Zn on Zr's site in ZrO2 in Pca21 was studied in r2SCAN with HSE06 band edges, where its highest stable defect charge state equals 2 e and its minimum stable charge state equals -2 e.
the gas-phase dissociative ionization e⁻ + SiF3(NMe2) → SiF3 + NMe2⁺ (rearranged) + 2 e⁻ was studied in PBE0-D3(BJ)//ωB97X-D3(BJ) (remark: not checked against measurements), where its thermochemical onset at 0 K equals 10.20 eV.
Within DFT-HSE06, Cu incorporated on the Sn sublattice (Cu_Sn) in rutile SnO2 (total spin moment of 3 μB in the 0 charge state and 2 μB in the -1 charge state) (remark: the spin is unsure) is found to have an ε(0/-) − Ev of 0.76 eV and an Ec − ε(0/-) of 2.10 eV.
the reactant complex of the gas-phase abstraction Ni(EtCp)2 + CH3 → Ni(cyclo[C(CH2CH2)CHCHCHCH])(EtCp) + CH4 (spin multiplicity 2) was studied in PW6B95-D3(BJ)//ωB97X-D3(BJ) (remark: not checked against measurements), where its relative enthalpy at 298 K (vs. separated reactants) equals -31.5 kJ/mol.
Within rev-vdW-DF2, CO adsorbed on Mo(110) with an Br precoverage of 6.2 nm⁻² (in-plane cell area 1.12 nm²) (remark: this method missed its lab check on clean surfaces) is found to have an E_ads (negative if bound) of -1.89 eV and an E_ads − E_ads(clean surface), positive if weaker of 0.09 eV.
Within a mean-field microkinetic model on r2SCAN+rVV10//rev-vdW-DF2 (worse than guessing on published processes), thermal (non-plasma) ALD of Mo2N on the Mo/N-terminated β-Mo2N(001) surface, MoCl5 first, then NH3 (doses: 10 Pa for 2 s then 100 Pa for 10 s, with 5 s purges) (remark: this model missed its lab check; the model lacks some of a nitride's states, so a lack of growth may be false; saturation is unsure, as dense layers rebuild the surface; no growth of Mo2N, with solid MoCl3 favoured; that may be false, as this functional puts deposition too far uphill) is found to have a net areal density of Mo atoms added per cycle at 100 °C of 0.00 atoms/nm², a net areal density of N atoms added per cycle at 100 °C of 0.00 atoms/nm², a net areal density of Mo atoms added per cycle at 200 °C of 0.00 atoms/nm², a net areal density of N atoms added per cycle at 200 °C of 0.00 atoms/nm², a net areal density of Mo atoms added per cycle at 300 °C of 0.00 atoms/nm² and a net areal density of N atoms added per cycle at 300 °C of 0.00 atoms/nm².
Within DFT-r2SCAN, P substituting for Si at the coincidence interface of tetragonal MoSi2(110) with N-terminated TiN(111) (lowest-energy site, one solute atom per 0.71 nm², 4:9 surface unit cell match, twist angle 0.1°, TiN strain 0.9% and 0.6%) (remark: an idealized interface, with no sites tried inside the TiN) is found to have a shortest P-Mo distance from the solute of 2.38 Å, a shortest P-Si distance from the solute of 2.54 Å, a net atomic charge of the P solute (Bader) of -0.76 e and a V_Vor(P solute) of 14.2 Å^3.
Within RPBE//rev-vdW-DF2, the reaction SiHBr* → SiH* + Br* on Si-terminated HfSi(210) (axes b < c < a) (remark: not checked against measurements) is found to have a surface reaction energy ΔE, each adsorbate in its own cell of -0.22 eV.
the aqueous oxidation of the Si-H bond of Si(SiH3)3-H (a cluster model of silicon) by H2O2 (4 further explicit waters, etchant at 1 mol/L, multistep oxidation) was studied in ωB97M-V/C-PCM//B3LYP-D4 (remark: this method missed its lab check; the change with temperature is unreliable), where its lg(k/s⁻¹) per bond from Eyring theory at 80 °C and c(etchant) = 1 mol/L equals -10.5.
Au interface diffusion at the Cu(111) ∥ TaN(0001) CSL interface (WC-type TaN, N termination) (4:3 heterointerface supercell, azimuthal angle 30°, misfit strain of -0.6% and -0.6% accommodated in TaN) was studied in DFT-PBEsol (remark: the same calculation in r2SCAN missed its lab check; an idealized interface), where its energy of the segregated solute minus that at its most stable site in bulk Cu equals -0.04 eV.
Within PBE0-D3(BJ)/SMD//B3LYP-D4, Si-N bond breaking by HF2⁻(aq) in SiCN modeled as a SiF3-NHSi(CH3)3 cluster (3 additional explicit H₂O, etchant at 1 mol L⁻¹, associative reaction path) (remark: this method missed its lab check; ωB97M-V's Si-N barriers are far below those from measured etch rates) is found to have an overall free-energy barrier ΔG‡ (25 °C, largest climb from the reactants or any earlier minimum) of 34.7 kJ/mol and a lg(k/s⁻¹) per bond from Eyring theory at 25 °C and c(etchant) = 1 mol/L of 6.7.
Within r2SCAN+rVV10//rev-vdW-DF2, the reaction Ir(C2H4)2(acac)* + O* → Ir(CH3C(O)CC(CH3)O)(C2H4)2* + OH* on Ir(211) precovered with 7.7 O per nm² (1.82 nm² cell, acac: acetylacetonate) (remark: the same calculation in rev-vdW-DF2 missed its lab check on clean surfaces' barriers; the barrier may be too high, as the path starts above the reactants' lowest state) is found to have a ΔE‡ from the separately adsorbed reactants of 2.32 eV.
Ir incorporated on the Al sublattice (Ir_Al) in ordered AlSb0.5As0.5 in P-4m2, no. 115 (chemically ordered alloy) was studied in r2SCAN+rVV10, where its QTAIM charge of the Ir atom with the defect in the +2 charge state equals -0.42 e, its QTAIM charge of the Ir atom with the defect in the +1 charge state equals -0.42 e, its QTAIM charge of the Ir atom with the defect in the 0 charge state equals -0.45 e and its QTAIM charge of the Ir atom with the defect in the -1 charge state equals -0.53 e.
Within DFT-r2SCAN, a Ga atom (bonded to 3 O and 1 H; to 4 O without the defect; 1.70 Å from the defect) at an O vacancy holding one H (charge +1; as H on metal; the missing O was bonded to 3 Ga; nearest metals Ga at 1.7 Å, Ga at 1.9 Å, Ga at 2.8 Å, Ga at 2.9 Å and Ga at 3.2 Å) in amorphous Ga2O3 (remark: such values missed their lab check; a learned potential made the glass) is found to have a nuclear quadrupole coupling constant C_Q of ⁷¹Ga of 28.4 MHz and an electric field gradient asymmetry parameter of 0.49.
Within HSE06 ΔSCF on r2SCAN geometries, a Ca–Cu defect pair (Ca_Hf–Cu_i) in monoclinic HfO2 in P21/c, no. 14 (charge -3, atom: Ca with 7 O at 2.27 to 2.38 Å and 1 Cu at 2.58 Å, part of the defect) (remark: such values missed their lab check, which had only other elements) is found to have a Ca 2p XPS chemical shift vs. Ca on the Hf site (q = -2) of -0.16 eV.
Within G0W0@ωB97X-D3(BJ)//ωB97X-D3(BJ), gaseous Ni(OH)(Me-amd) (name: (N,N'-dimethylacetamidinato)(hydroxo)nickel) (remark: not checked against measurements) is found to have an ionization energy of occupied level 13, counted from the highest, degenerate levels grouped of 12.0 eV, an ionization energy of occupied level 14, counted from the highest, degenerate levels grouped of 12.0 eV, an ionization energy of occupied level 15, counted from the highest, degenerate levels grouped of 13.5 eV, an ionization energy of occupied level 16, counted from the highest, degenerate levels grouped of 13.7 eV, an ionization energy of occupied level 17, counted from the highest, degenerate levels grouped of 13.8 eV and an ionization energy of occupied level 18, counted from the highest, degenerate levels grouped of 14.2 eV.